Simulation summary

compound; symmetry; theory; result
TiCa₂O₄; Pbca, no. 61; GGA-PBEsol; mass density 3.72 g/cm3
ZnCd₂TeO₆; R3, no. 146; r2SCAN+rVV10; "largest principal effective mass of holes 7.88 m_e; energy separation between the highest and second-highest valence bands at the VBM k-point 0.11 eV; minimum energy separation to the next conduction band for states near the CBM 4.12 eV; smallest separation ΔE_min to the next band for near-edge hole states 0.00 eV; abs(Ec↑ − Ec↓) 0.00 eV; energy separation between the VBM and the opposite-spin valence band edge 0.00 eV"
PbHg2SeS2; C2; HSE06+D3; E_form -0.3 eV atom⁻¹
Sc₃CS₂; R3̄m, no. 166; r²SCAN; magnetic moment per atom 0.0 μB per atom
Ag₃Na₂KP₂; R3̄m, no. 166; r²SCAN; mean atomic volume 23 A^3/atom
Mo₂WTe₂O₁₅; P1, no. 1; HSE; mean atomic volume 13 A^3/atom
YbBa₃B₈S₁₆; P422, no. 89; r²SCAN; "mass density 3.42 g/cm3; energy above the convex hull of competing phases 41 meV per atom; cohesive energy 4.84 eV atom⁻¹"
HfBa₂SbO₆; R3m, no. 160; r²SCAN; "mass density 7.43 g/cm3; energy above the convex hull of competing phases 51 meV per atom; cohesive energy 5.92 eV atom⁻¹"
WO3; Cmcm; r2SCAN+D4; magnetic moment per atom 0.0 μB per atom
SnRuScLi; F4̄3m, no. 216; GGA-PBE; "mass density 6.63 g/cm3; energy above the convex hull of competing phases 35 meV per atom; cohesive energy 4.37 eV atom⁻¹; total density of states (TDOS) at EF 0.83 per eV per atom"
MgNa₁₂Te₃F₈; I4̄3m, no. 217; r²SCAN; E_form -2.3 eV atom⁻¹
CsBaRhH6; F-43m; r²SCAN; magnetic moment per atom 0.0 μB per atom